{"compound": "rocksalt ScP(111) slab", "space_group": "#225", "system": "top layer a half-occupied layer of Sc, then P", "method": "DFT-r2SCAN", "outward relaxation of surface Sc atoms relative to the slab center [Å]": -0.46}
{"compound": "CuGa2AsTe2", "space_group": "I-4m2", "system": "(100) surface, ending in CuGa2AsTe2 over CuGa2AsTe2", "method": "r²SCAN+rVV10", "outward relaxation of surface As atoms relative to the slab center [Å]": 0.12, "outward relaxation of surface Te atoms relative to the slab center [Å]": 0.29, "outward relaxation of surface Cu atoms relative to the slab center [Å]": -0.46}
{"compound": "LaTa3O9", "space_group": "Pnma", "system": "(010) surface, ending in half a plane of LaO3 over 2 O", "method": "DFT-r2SCAN", "outward relaxation of surface La atoms relative to the slab center [Å]": -0.10}
{"compound": "Fe(IO₃)₃(10-10) slab", "space_group": "#173", "system": "top layer O, then O, I and O", "method": "DFT-r2SCAN", "outward relaxation of surface O atoms relative to the slab center [Å]": 0.49}
{"compound": "NaCl(210) slab", "system": "top layer a half-occupied layer of NaCl, then NaCl", "method": "DFT-r2SCAN", "outward relaxation of surface Cl atoms relative to the slab center [Å]": 0.04, "outward relaxation of surface Na atoms relative to the slab center [Å]": -0.11}
{"compound": "V₄SiSb₂(110) slab", "space_group": "#140", "system": "top layer a half-occupied layer of Sb, then 2 V", "method": "DFT-r2SCAN", "outward relaxation of surface Sb atoms relative to the slab center [Å]": 0.04}
{"compound": "ScPS4", "space_group": "P-1", "system": "(010) surface, ending in S over S and P", "method": "r²SCAN+rVV10", "outward relaxation of surface S atoms relative to the slab center [Å]": 0.01}
{"compound": "MnPt₃O₆(100) slab", "space_group": "#65", "system": "top layer a half-occupied layer of O, then a half-occupied layer of Pt, a half-occupied layer of O and MnPtO₂", "method": "DFT-r2SCAN", "outward relaxation of surface O atoms relative to the slab center [Å]": -0.24}
{"compound": "BaIr₂Si₉(111) slab", "space_group": "#15", "system": "top layer BaSi, then 4 Si", "method": "DFT-r2SCAN", "outward relaxation of surface Ba atoms relative to the slab center [Å]": 0.17, "outward relaxation of surface Si atoms relative to the slab center [Å]": -0.77}
{"compound": "Ag₂Ti₂P₂S₁₁(001) slab", "space_group": "#62", "system": "top layer 3 S, then 2 Ti", "method": "r²SCAN+rVV10", "outward relaxation of surface S atoms relative to the slab center [Å]": 0.00}
{"compound": "CaPbO₃(100) slab", "space_group": "#62", "system": "top layer 2 O, then CaO", "method": "DFT-r2SCAN", "outward relaxation of surface O atoms relative to the slab center [Å]": -0.26}
{"compound": "TiTa3O6", "space_group": "R-3", "system": "(21-34) surface, ending in TiO2 (out of TiTa3O6) over TaO2 (out of TiTa3O6), TiTa2O4 (out of TiTa3O6), Ta3O4 (out of TiTa3O6) and TiTa3O6", "method": "r²SCAN+U", "outward relaxation of surface O atoms relative to the slab center [Å]": 0.00, "outward relaxation of surface Ti atoms relative to the slab center [Å]": -0.30}
{"compound": "Y₅Si₄(100) slab", "space_group": "#14", "system": "top layer Si, then Y and Y", "method": "DFT-r2SCAN", "outward relaxation of surface Si atoms relative to the slab center [Å]": -0.14}
{"compound": "Cs₃W₂Cl₉(0001) slab", "space_group": "#194", "system": "top layer Cs, then 3 Cl", "method": "r²SCAN+U+rVV10", "outward relaxation of surface Cs atoms relative to the slab center [Å]": -0.12}
{"compound": "2H-CuFeO₂(11-20) slab", "system": "top layer CuFeO₂, then CuFeO₂", "method": "r²SCAN+U", "outward relaxation of surface Cu atoms relative to the slab center [Å]": -0.15, "outward relaxation of surface Fe atoms relative to the slab center [Å]": -0.19, "outward relaxation of surface O atoms relative to the slab center [Å]": -0.02}
{"compound": "PdCu₃N(110) slab", "space_group": "#221", "system": "top layer a half-occupied layer of Cu, then PdCuN", "method": "DFT-r2SCAN", "outward relaxation of surface Cu atoms relative to the slab center [Å]": -0.20}
{"compound": "Rb2LiLa(BO3)2", "space_group": "P21/c", "system": "(001) surface, ending in BO over Rb", "method": "DFT-r2SCAN", "outward relaxation of surface O atoms relative to the slab center [Å]": 0.16, "outward relaxation of surface B atoms relative to the slab center [Å]": -0.15}
{"compound": "LaPd₂Ga₂(100) slab", "space_group": "#129", "system": "top layer LaPd₂Ga₂, then LaPd₂Ga₂", "method": "DFT-r2SCAN", "outward relaxation of surface La atoms relative to the slab center [Å]": -0.26, "outward relaxation of surface Ga atoms relative to the slab center [Å]": 0.07}
{"compound": "tetragonal LaVO₄(101) slab", "space_group": "#141", "system": "top layer La, then 2 O", "method": "DFT-r2SCAN", "outward relaxation of surface La atoms relative to the slab center [Å]": -0.29}
{"compound": "InSe(010) slab", "space_group": "#58", "system": "top layer Se, then In", "method": "r²SCAN+rVV10", "outward relaxation of surface Se atoms relative to the slab center [Å]": 0.55}
{"compound": "LaNiB3O7", "space_group": "Cmme", "system": "(221) surface, ending in 2 O over B", "method": "r²SCAN+U", "outward relaxation of surface O atoms relative to the slab center [Å]": -0.07}
{"compound": "Ba4B2ON4", "space_group": "Cmce", "system": "(001) surface, ending in Ba over 2 N", "method": "DFT-r2SCAN", "outward relaxation of surface Ba atoms relative to the slab center [Å]": -0.24}
{"compound": "L12 MnPt3", "space_group": "Pm-3m", "system": "(111) surface, ending in MnPt3 over MnPt3", "method": "DFT-r2SCAN", "outward relaxation of surface Mn atoms relative to the slab center [Å]": 0.04, "outward relaxation of surface Pt atoms relative to the slab center [Å]": -0.02}
{"compound": "Ba₂Cu₂O₃(111) slab", "space_group": "#12", "system": "top layer O, then Cu", "method": "DFT-r2SCAN", "outward relaxation of surface O atoms relative to the slab center [Å]": -0.19}